DFT results

LDA run on triclinic Si3GeN4O2 in P1 (remark: doubtful: it includes the strain energy of another functional's geometry) finished: ΔE_mix vs. Cc Ge2N2O and Cc Si2N2O = 4.030 meV/atom